First-principles data

La₆In₂Sb (lanthanum indium antimonide) (space group P6̄2m), (101̄0) slab, 15.1 Å slab / r²SCAN / surface energy 0.88 J/m2
RhCu₅ intermetallic (space group Cmmm), (100) slab, 5.5 Å slab / HISS / work function 4.67 eV
Ge4Sb2Te7 (space group R-3m), neutral Ge vacancy (site 2 of 2), 52-atom cell, from the pure elements / HSE (remark: doubtful: it includes the strain energy of another functional's geometry) / formation energy 0.34 eV
FLuO₃Se(010) surface (space group P2₁/m), 10.3 Å slab / r²SCAN / electron affinity 2.83 eV
nickel metavanadate (NiV₂O₆) (space group Amm2), (010) slab, 8.0 Å slab / HSEsol / magnetic moment 0.22 μB/atom
TaCu₂Al intermetallic (space group P4/mmm), neutral V_Al defect, 32 atoms per supercell, pure elements as reference / r2SCAN+SOC (remark: doubtful: it includes the strain energy of another functional's geometry) / formation energy 2.03 eV
MgCd₃O₄ (magnesium cadmium oxide) (space group Cmmm) / LDA (remark: doubtful: it includes the strain energy of another functional's geometry) / formation energy -1.54 eV/atom
PuNTe (space group P4/nmm), neutral Te vacancy, 24-atom cell / r2SCAN+D3(BJ) / density of states within about 0.4 eV of the Fermi level 0.753 states/eV per atom / spin polarisation near the Fermi level 44.21 % / net spin moment of the cell 29.69 μB / largest spin moment on one atom 3.784 μB
Cs₂CdSnCl₆ (cesium cadmium tin chloride) (space group Fm3̄m), Br_Cl defect, 1 out of 18 / PET-OMat-S (machine-learned potential) / substitution energy 0.47 eV
SrLa₂HfO₆ (strontium lanthanum hafnium oxide) (space group R3), N_O defect (next to 1 Hf, 2 La and 1 Sr), 1 out of 18 / r2SCAN+D3(BJ)-ATM / net spin moment of the cell 1 μB / largest spin moment on one atom 0.723 μB
Fe₃Ga₂ intermetallic (space group R3̄m), (101̄1) slab, 8.3 Å slab / r²SCAN / work function 4.46 eV
Ir₈Ni intermetallic (space group I4/mmm) / SevenNet-0 (machine-learned potential) / shear modulus (Hill average) 67.06 GPa / Young's modulus (Hill average) 188.0 GPa / elastic constant C11 427.5 GPa / elastic constant C12 241.3 GPa / elastic constant C13 289.1 GPa / elastic constant C33 366.8 GPa